Simulation summary

Q: What does TASK give for oxygen-vacancy–hydrogen complex near the interface of an amorphous HfO2 film on amorphous InGa3Zn2O8 (z = 0.7 Å into amorphous InGa3Zn2O8, with z = 0 at interface 1) (remark: one site in one model; the passivant doesn't stay bonded at the defect; its depth differs with its charge; the same calculation in HSE06 missed its lab check)?
A: The Fermi level above the amorphous InGa3Zn2O8 VBM at which charge states +3 and +1 have equal formation energy is 2.45 eV.

Q: What does HISS give for V_O near the a-Al2O3/a-InGa3Zn2O8 interface (site with 2 Ga and 2 Zn neighbors in amorphous InGa3Zn2O8, 5.0 Å away from interface 2) (remark: one site in one model; one charge is only metastable; the glass itself may hold the carrier; not converged with the cell's size; a lower structure may be missing; the same calculation in HSE06 missed its lab check)?
A: The Fermi level above the amorphous InGa3Zn2O8 VBM at which charge states +2 and +1 have equal formation energy is 4.31 eV.